Simulation summary

When a neutral Vac(Se) center (3-fold site) in a sheet of YHSe₂ (32 atoms per supercell) is calculated with PBEsol (remark: doubtful), the ionisation energy is 6.0 eV.
We ran HSE06 on a (010) slab of GaAuAg₂F₆ (C2/m) (4.3 Å thick layer) and found that its ionisation energy is 7.3 eV.
When a (112̄0) slab of SnPbMgS₃ (P3m1) (4.0 Å thick layer) is calculated with SCAN+rVV10, the ionisation energy is 5.3 eV.
We ran LDA on the (100) surface of In2GaPSb2 (I-4m2) (4.4 Å film) and found that its ionisation energy is 4.8 eV.
We ran PBEsol+D3(BJ) on a (110) slab of Ag₂GeTe₃ (Cmc2₁) (19.8 Å thick layer) and found that its ionisation energy is 4.9 eV.
When a 2D slab of AgNCO (P2₁/m) (thickness of 3 layers) is calculated with LDA, the ionisation energy is 7.6 eV.
We ran HSE06 on a (110) slab of AuLa₃S₆ (P1̄) (10.7 Å thick layer) (remark: doubtful: the cells may differ in a second way, such as a distortion that only some of them made, so their differences needn't come from the stated change) and found that its ionisation energy is 5.9 eV.
We ran optB88-vdW on a (010) slab of SnCsFBr₂ (P2₁/m) (6.6 Å thick layer) (remark: doubtful: the cells may differ in a second way, such as a distortion that only some of them made, so their differences needn't come from the stated change) and found that its ionisation energy is 5.7 eV.
We ran LDA on a (110) slab of Al₂NP (Pmc2₁) (12.0 Å thick layer) and found that its ionisation energy is 5.5 eV.
When a (001) slab of HfCdF₆ (Fm3̄m) (4.2 Å thick layer) is calculated with HISS+SOC, the ionisation energy is 11.5 eV.
When a (010) slab of InCuS₂ (Pna2₁) (7.7 Å thick layer) is calculated with PBEsol, the ionisation energy is 5.2 eV. Experimentally, InCuS2 (I-42d) has an ionisation energy of 5.05 eV.
When a (112̄0) slab of CdScCsBr₆ (P312) (14.0 Å thick layer) is calculated with HISS, the ionisation energy is 8.1 eV.
We ran PBEsol on a (11-20) film of Cs3K2AuAs2 (about 9 Å thick (on the ordered crystal's own axes), with Ag for the outermost Au) and found that its ionisation energy is 2.4 eV.
When a (110) slab of ZnLi₂GeO₄ (Pmn2₁) (8.2 Å thick layer) is calculated with LDA, the ionisation energy is 6.3 eV.
When a (101̄1) slab of A-type Y₂O₃ (16.6 Å thick layer) is calculated with PBEsol, the ionisation energy is 1.9 eV.
We ran HSE06 on a slab model of the (110) surface of Fr₂Se (≈15 Å thick, Fr → Rb substitution at the outermost Fr sites) and found that its ionisation energy is 3.8 eV.
When a (100) slab of TlLi₂AsS₄ (I4̄2m) (6.6 Å thick layer) is calculated with r2SCAN+SOC, the ionisation energy is 6.2 eV.
We ran HSEsol on a (010) slab of Al₄PAsSb₂ (Cm) (4.1 Å thick layer) and found that its ionisation energy is 5.9 eV.
When a (110) slab of SrHN (I4mm) (7.9 Å thick layer) is calculated with HISS (remark: doubtful: the cell's symmetry or starting geometry may have kept it from a lower structure), the ionisation energy is 3.0 eV.
When a (010) slab of Al₂Ga₃N₂Sb₃ (Cm) (5.7 Å thick layer) is calculated with vdW-DF3-opt2, the ionisation energy is 5.1 eV.
When a (110) slab of ReTl₂Cl₂Br₄ (C2/m) (23.0 Å thick layer) is calculated with r²SCAN (remark: not the ground state), the ionisation energy is 6.1 eV.
We ran LDA on a (010) slab of Pb₂CaTe₃ (Immm) (9.6 Å thick layer) and found that its ionisation energy is 4.9 eV.
We ran r2SCAN+D4 on a 2D slab of Ga₃InTeSe₃ (Cm) (thickness of 2 layers) (remark: doubtful) and found that its ionisation energy is 5.5 eV.
When a 2D slab of La₂GeI₂ (R3̄m) (thickness of 2 layers) is calculated with HISS, the ionisation energy is 5.3 eV.
We ran HSE06 on the (110) surface of TiVO4 (Pmma) (5.3 Å film) and found that its ionisation energy is 5.9 eV.
When a 2D slab of TeSe₂ (R3̄m) (thickness of 2 layers) is calculated with rVV10 (remark: doubtful: the reference from which the result counts may be unsound), the ionisation energy is 5.8 eV.
We ran SCAN+rVV10 on a (112̄0) slab of AlBN₂ (R3m) (8.5 Å thick layer) and found that its ionisation energy is 5.2 eV.
We ran rVV10 on a 2D slab of TiCl₂ (R3m) (1L) and found that its ionisation energy is 4.5 eV.
We ran HSE12s on a neutral Vac(Si) center in a sheet of AlPSiS (48 atoms per supercell) (remark: doubtful) and found that its ionisation energy is 6.3 eV.
When a (100) slab of SnCs₂Cl₃Br (I4mm) (11.0 Å thick layer) is calculated with HISS+SOC, the ionisation energy is 5.5 eV.
When a slab model of the (101) surface of CdO (≈10 Å thick, Cd → Hg substitution at the outermost Cd sites) is calculated with LDA, the ionisation energy is 6.2 eV.
We ran HSE12 on the (001) surface of CoI2O6 (P21) (9.3 Å film) and found that its ionisation energy is 7.3 eV.